Formula; Space group; Method; Calculated bandgap [eV]
tetragonal IrSb2O6; #136; HSE06; 0.00